Computed values

Within PBEsol on HSE06 geometries, a La_Al-Zr_Al pair in α-Al2O3 (charge 0, spin 1/2, about C3 symmetry, nucleus: Zr with 6 O at 2.08 to 2.13 Å, part of the defect and with the most spin) (remark: hardly checked against measurements for such a metal; much of the isotropic part may be the PAW potential's error; the isotropic part is numerically unsure by about 3 MHz; the orbital term is left out, and may be large; the isotropic part lacks core polarization) is found to have an isotropic ⁹¹Zr hyperfine coupling a of 46.0 MHz.

A free-standing 0.57 nm thick (001) film of TaP (I41md) (4 atomic layers, unlike faces with the top one Ta-terminated, with 9 F atoms/nm² adsorbed in an ordered layer on the top face) was studied in r²SCAN, where its relaxed interlayer spacing (layers 1 and 2 from the top) equals 0.989 Å, its relaxed interlayer spacing (layers 2 and 3 from the top) equals 1.888 Å and its relaxed interlayer spacing (layers 3 and 4 from the top) equals 0.983 Å.

Within PBEsol on r2SCAN geometries, Mg migration by the vacancy mechanism in IrO2 (P42/mnm) (on Ir's site, paired with a vacancy of Ir) (remark: the same calculation in r2SCAN missed its lab check; a structure wasn't relaxed in its final electronic state) is found to have an activation energy of diffusion at a fixed vacancy concentration of 5.00 eV.

Within r2SCAN with a full core hole, an O atom (neighbours Zn at 2.01 Å (which has 4 O), Zn at 2.04 Å (5 O), In at 2.16 Å (6 O), In at 2.17 Å (5 O)) in indium zinc oxide (amorphous, 1 In per 2 Zn) (defect-free, melt-quenched sample 6, broadened by 1 eV, energy scale aligned to the experimental peak of ZnO) (remark: not checked against measurements; a learned potential made the glass) is found to have a peak cross-section of the O K-edge absorption (1st of 2 peaks) of 0.84 Mb and a peak cross-section of the O K-edge absorption (2nd of 2 peaks) of 0.93 Mb.

Within HSE06 on r2SCAN geometries, an O atom (bonded to 3 In and 1 Ga; 2.73 Å from the defect) at an O vacancy with one H 2.0 Å away (charge -1; as H on metal; the missing O was bonded to 3 In; the metals nearest to the vacant site are In at 1.7 Å, In at 1.7 Å, In at 2.2 Å, Ga at 3.6 Å and Ga at 3.6 Å) in amorphous In-Ga-Zn-O (In:Ga:Zn = 3:1:2) (remark: such values missed their lab check; a learned potential made the glass; metals trap two of the electrons, and in HSE06 such forms are almost never as stable as charge +1) is found to have a quadrupole coupling C_Q of ¹⁷O of -3.06 MHz.

Within LDA on r2SCAN+rVV10 geometries, a free-standing rutile (P42/mnm) TiO2(110) slab with 6 cation layers (2×1 cell, bare, 2 La_Ti + 1 V_O per 38 Å² cell, dopants in the second cation layer) (remark: the same calculation in r2SCAN+rVV10 missed its lab check) is found to have a segregation energy from the film's middle (negative if favorable) of -0.144 eV per La.

The band of the C-C stretch of CH bonded to two C, Ir and Pt (mixed with the C-C stretch of CH bonded to two C and Pt; bend of CH bonded to two C, Ir and Pt; one mode per cell) at the reacting site after the step Pt(MeCp)Me3 → C9H15Pt* + H* (Pt(MeCp)Me3 dissociates at a C-H bond of the ring's methyl) on Ir(111), with a quarter layer of O in fcc hollows (2×2) (1.0 nm² cell) was studied in rev-vdW-DF2 (remark: such values missed their lab check in r2SCAN+rVV10; the product may have lower forms), where its harmonic wavenumber equals 1277 cm-1.

Within r²SCAN, the nearest metal to an H on metal at an O vacancy holding one H (charge -1; with two electrons trapped on metals) in amorphous In-Ga-Zn oxide (In:Ga:Zn = 4:2:3) (remark: such values missed their lab check; a learned potential made the glass; most sites may ionize in a larger cell; most sites are probably less stable than at charge +1) is found to have a size of the quadrupole coupling C_Q of ⁶⁷Zn (mean over 8 sites where that is Zn) of 21.5 MHz, a size of the quadrupole coupling C_Q of ⁶⁷Zn (lowest of 8 sites where that is Zn) of 14.0 MHz, a size of the quadrupole coupling C_Q of ⁶⁷Zn (highest of 8 sites where that is Zn) of 31.9 MHz and a scatter (1σ) of the size of the quadrupole coupling C_Q of ⁶⁷Zn (over 8 sites where that is Zn) of 6.1 MHz.

The band of the torsion of OH bonded to Si (one mode per cell) at the reacting site after the step O-H* + SiMe3(NMe2) → O-SiMe3* + HNMe2 on α-quartz SiO2(0001) with 9.7 geminal silanols per nm² (1.4 nm² cell) was studied in PBEsol (remark: such values missed their lab check in r2SCAN+rVV10; the product may have lower forms; less sure, as it couples to atoms that were held), where its harmonic wavenumber equals 812 cm-1.

Within HISS, an H interstitial near the interface of pseudomorphic In0.5Ga0.5As with InP(001) (3.1 Å into the In0.5Ga0.5As from interface 1, bonded to 1 As at charge +1, bonded to 1 Ga at charge -1, Fermi level at the VBM of In0.5Ga0.5As, against H2 molecules) (remark: one site in one model; not checked against measurements) is found to have a formation energy (charge +1) of 0.44 eV, a formation energy (charge 0) of 1.73 eV and a formation energy (charge -1) of 2.34 eV.

An In_Hf-H_i pair in monoclinic HfO2 (charge +1, spin 1/2, about C1 symmetry, nucleus: O with 3 Hf at 2.09 to 2.14 Å and 1 O at 2.32 Å, 2.32 Å from the atom with the most spin) was studied in HSE06, where its principal ¹⁷O hyperfine value (smallest in size) equals 2.50 MHz, its principal ¹⁷O hyperfine value (middle in size) equals 3.39 MHz, its principal ¹⁷O hyperfine value (largest in size) equals -148 MHz and its core-polarization part of the isotropic ¹⁷O hyperfine coupling equals 43.0 MHz.

the reaction Ni(iPr-amd)* + H* → Ni* + HiPr-amd* on Al-terminated Ni2Al3(10-11) (HiPr-amd: N,N'-diisopropylacetamidine, iPr-amd: N,N'-diisopropylacetamidinate) was studied in RPBE//rev-vdW-DF2 (remark: this method puts whole depositions too far uphill), where its reaction energy (each species adsorbed separately) equals 0.58 eV.

Within HSE06 on r2SCAN geometries, heavily doped AlAs (F-43m) with 3.12% substitution of As by Ge ([Ge] = 6.8×10²⁰ cm⁻³) (periodic neutral impurities, r2SCAN lattice of the undoped host, spin-orbit coupling neglected) (remark: this method missed its lab check; the mass is rough, as the band is strongly mixed) is found to have an optical effective mass of the holes of 0.536 m_e and a unscreened plasma energy of 1.33 eV.

ring ligand detachment from adsorbed Ti(cyclo[CCHCHCHCH]) to form Ti* and cyclo[CCHCHCHCH]* on the mixed N–Ti termination of TiN(100) was studied in r2SCAN+rVV10//rev-vdW-DF2 (remark: this method puts whole depositions too far uphill), where its reaction energy (each species adsorbed separately) equals 2.75 eV.

Within r2SCAN on HSE06 geometries, a C_O-Ti_Hf pair in HfZrO4 (Pc) (polar orthorhombic phase, Hf and Zr in alternate (001) planes, charge -1, spin 1/2, on the O site with 2 Hf and 1 Zr at a mean 2.11 Å, about C1 symmetry, nucleus: O with 1 Hf at 2.02 Å, 1 Ti at 2.09 Å and 1 Zr at 2.14 Å, 2.67 Å from the atom with the most spin) (remark: this charge is never the stable one) is found to have a quadrupole coupling eQVzz/h of ¹⁷O of 1.56 MHz and a net spin on the atom (in its Voronoi cell) of 0.042 electrons.

a Ga vacancy with added 2 H near the interface of SiO2 on the polar faces of GaN (3.3 Å into the GaN from interface 1, the Ga face, (0001), of GaN against SiO2) was studied in r²SCAN (remark: one site in one model; shallow levels aren't counted), where its stable charge with the Fermi level at the VBM of GaN equals 0.00 e and its stable charge with the Fermi level at the CBM of GaN equals -1 e.

Within HSE06, Ga on As's site next to S on As's site in zinc-blende GaAs (F-43m) (charge 0, spin 1/2, about C1 symmetry, nucleus: Ga with 4 Ga at 2.37 to 2.52 Å, part of the defect and with the most spin) (remark: sensitive to the k-mesh; the isotropic part lacks core polarization) is found to have an isotropic ⁶⁹Ga hyperfine coupling a of -66.1 MHz and an axial ⁶⁹Ga hyperfine coupling b (A∥ = a + 2b) of 78.3 MHz.

Within binary-encounter-Bethe (BEB) theory on Hartree-Fock orbitals with an ωB97M-V threshold, gaseous FeCp(SiH3)(CO) (name: carbonyl(cyclopentadienyl)(silyl)iron) (remark: not checked against measurements) is found to have an electron-impact ionization rate coefficient (Maxwellian electrons, kT = 2 eV) of 7e-16 m³/s and an electron-impact ionization rate coefficient (Maxwellian electrons, kT = 3 eV) of 4.7e-15 m³/s.

Within rev-vdW-DF2, the reaction Ru(hfac)2(CO)2(g) + 11 HCHO(g) → Ru(s) + 3 C2H4(g) + 17 CO(g) + 12 HF(g) (hfac: hexafluoroacetylacetonate) (remark: this method missed its lab check, putting depositions too far uphill) is found to have an electronic reaction energy of 5.05 eV, a reaction free energy with each gas at 1 bar (200 °C) of -10.66 eV, a reaction free energy with each gas at 1 bar (300 °C) of -13.72 eV and a reaction free energy with each gas at 1 bar (400 °C) of -16.76 eV.

An O atom (bonded to 3 In and 1 Zn; 3.10 Å from the defect) at an O vacancy (charge +2; the missing O was bonded to 2 In and 1 Ga; nearest metals Ga at 1.3 Å, In at 2.4 Å, In at 2.5 Å, Zn at 2.9 Å and In at 3.3 Å) in amorphous In-Ga-Zn-O (In:Ga:Zn = 10:1:1) was studied in r²SCAN (remark: such values missed their lab check; a learned potential made the glass; includes a lasting rearrangement of the glass), where its quadrupole coupling C_Q of ¹⁷O equals -2.37 MHz and its field-gradient asymmetry η equals 0.67.

Within r2SCAN with semicore states, a Zn atom (bonded to 4 O at 1.93 to 2.13 Å) in amorphous Ga-Zn oxide (Ga:Zn = 1:2) (defect-free, quenched sample 4) (remark: such values missed their lab check; a learned potential made the glass) is found to have a quadrupole coupling C_Q of ⁶⁷Zn of 17.0 MHz.

Within optB88-vdW on rev-vdW-DF2 geometries, an ordered monolayer of the phosphonic acid C8H19O3P (R-PO(OH)2 → RPO3H* + H*, R = octyl, H* on a surface anion) on bare RuO2(110) (5.1 molecules per nm², 2 per cell) (remark: not checked against measurements; r2SCAN+rVV10's magnetism here may be an artefact; not every molecule is bonded to the surface; protons moved, so the layer isn't quite the equation's product; without spin, though the layer may be magnetic) is found to have a reaction energy per molecule (from the uncoated surface and the gas, negative if favourable) of -3.42 eV.

An O atom (bonded to 3 Ga; 3.57 Å from the defect) at interstitial H (charge +1; as a hydroxyl; nearest metals Ga at 2.3 Å, Ga at 2.4 Å, In at 2.8 Å, Ga at 3.0 Å and Ga at 3.0 Å) in amorphous In-Ga oxide (In:Ga = 1:2) was studied in r²SCAN (remark: not checked against measurements; a learned potential made the glass; without the cell's charged background, about 0.2 eV higher per unit of positive charge; with the core hole its sign may differ), where its initial-state O 1s binding-energy shift (relative to its element's mean in the defect-free film) equals 0.23 eV and its initial-state O 1s binding-energy shift (relative to the same atom without the defect) equals 0.02 eV.

One impact of a neutral 50 eV Ar atom on initially clean buckled-dimer Si(100)-p(2×2) with 13.5 F atoms added per nm² (normal incidence, aimed at a point 0.1 Å from the middle of the widest gap between the top atoms, trajectory passing 1.44 Å from F 0.5 Å below the top and 0.89 Å from Si 3.5 Å below the top, slab at 0 K, depth measured down from the host's highest atom, negative above it) was studied in r2SCAN molecular dynamics (remark: one trajectory, not a mean), where its kinetic energy of the slab (at 26.8 fs) equals 4.01 eV, its kinetic energy of the slab (at 31.4 fs) equals 4.69 eV, its kinetic energy of the slab (at 39 fs) equals 14.34 eV, its kinetic energy of the slab (at 95.3 fs) equals 8.57 eV, its kinetic energy of the slab (at 221.3 fs) equals 5.02 eV and its kinetic energy of the slab (at 347.3 fs) equals 3.52 eV.